Simulation summary

AlW2C2 (Immm); HSE06; theoretical E_gap: 0.0 eV
Ir₁₀CoNi (I4/mmm); TASK; theoretical E_gap: 0.0 eV
Pd₃TeSe (R3); HSE06; theoretical E_gap: 0.0 eV
Ba₂CuNiO₄ (C2/m), (001)-plane biaxial strain: -3%; evGW0@r2SCAN; theoretical E_gap: 2.2 eV
Mo₃S₄SeTe (Cm), P = 6 GPa; revTPSS; theoretical E_gap: 0.5 eV
Zr₂AlC (R3m), using the Ti₂AlC cell parameters; HSE12; theoretical E_gap: 0.0 eV
RbYSTe (R3m), using the CsYSTe cell parameters; HSE06; theoretical E_gap: 2.1 eV
HfMoN₂ (P312); HSE06; theoretical E_gap: 0.0 eV
MgHgS₂ (P3m1); HSE12; theoretical E_gap: 1.8 eV
MoFe₃Si₂ (P4/mmm), uniaxial ε_[001] = +1.6%, ε⊥ = 0; LDA; theoretical E_gap: 0.0 eV
KSbTe₂ (R3̄m); GW (G0W0 from r2SCAN); theoretical E_gap: 1.3 eV
Cu₂HgTiSSe₃ (Cm), strained +4.5% in shear between [001] and [010]; r2SCAN+SOC; theoretical E_gap: 0.3 eV